With r2SCAN, we obtain for La3Al4Ge2 (C2/m, monoclinic) an absorptive part of the interband relative permittivity at 0.5 eV of 14, an absorptive part of the interband relative permittivity at 0.75 eV of 20, an absorptive part of the interband relative permittivity at 1 eV of 27, an absorptive part of the interband relative permittivity at 1.25 eV of 31, an absorptive part of the interband relative permittivity at 1.5 eV of 30 and an absorptive part of the interband relative permittivity at 2 eV of 16.
Calculations on DyNiGa (Pnma, orthorhombic) with r2SCAN yield a ρλ along the worst axis of 24.0 ×10⁻¹⁶ Ω m².
Calculations on ordered NaIn0.5Ga0.5O2 (P2/m, monoclinic) with r2SCAN yield a formation energy per atom of -1.9 eV atom⁻¹.
With r2SCAN, we obtain for TiRhIrGa (I-4m2, tetragonal) a modulus of rigidity of 108 GPa, a Young's modulus of elasticity of 281 GPa, a Poisson's ratio (μ) of 0.30, a ρ of 12.1 g/cm³, a K of 235 GPa and an AU of 0.35.
Calculations on Rb2CdSiS4 (Fddd, orthorhombic) with r2SCAN+rVV10 yield a formation energy per atom of -1.1 eV atom⁻¹.
With r2SCAN, we obtain for 121Sb Mössbauer spectroscopy of Sr2Ni3AgSb4 (P-4m2, tetragonal) a site-averaged isomer shift δIS (rel. to InSb) of 0.69 mm/s.
With r2SCAN, we obtain for Y4PtAu3 (Pmm2) a C44 of 34.3 GPa, a C55 of 9.2 GPa and a C66 of 45.7 GPa.
With r2SCAN, we obtain for Rh3Sn (I4/mmm, tetragonal) a real permittivity ε′ at 633 nm of -6.1 and an imaginary part of the dielectric function at 633 nm of 38.
With r2SCAN, we obtain for Ti3RhAl2C (Fd-3m, cubic) an electric field gradient Vzz at Al of 0.37 ×10²¹ V/m², an Al quadrupolar asymmetry parameter ηQ of 0.00, an unsigned quadrupole coupling constant (QCC) of Al of 1.32 MHz, a highest zero-field quadrupole resonance frequency of the Al nuclei of 0.396 MHz, an electric field gradient Vzz at C of -0.32 ×10²¹ V/m² and a C quadrupolar asymmetry parameter ηQ of 0.00.
With r2SCAN, we obtain for YbNi4Tl (F-43m, cubic) a Drude plasma energy ħΩ_p of 3.10 eV, a Fermi velocity vF (rms) of 2.65 ×10⁵ m/s, a ρλ of 14.1 ×10⁻¹⁶ Ω m² and a spin polarization of the current of -13 %.
With r2SCAN+rVV10, we obtain for Ba2MnS4 (I4/mmm, tetragonal) a ρλ along the worst axis of 57.7 ×10⁻¹⁶ Ω m² and a spin polarization of the current of 76 %.
With HSE06, we obtain for Mg2ScO2(BO3) (Pbam, orthorhombic) a calculated Eg^dir of 6.61 eV and a calculated band gap in the presence of spin-orbit coupling of 6.61 eV.